First-principles data

## HgN2Si (I-42d, no. 122)
DFT-PBEsol results
C33: 242.6 GPa
C44: 110.6 GPa
ν (Hill average): 0.306
longitudinal wave velocity of the polycrystalline aggregate: 5.809 km/s
speed of sound (shear waves, polycrystal): 3.069 km/s
θD from elastic constants: 444.4 K